First-principles data

| Crystal | Space group | Theory | E_form [eV atom⁻¹] |
|---|---|---|---|
| Cs₄Ta₂Ni₃Zn₂As₇ | Pm | r2SCAN+rVV10 | -0.5 |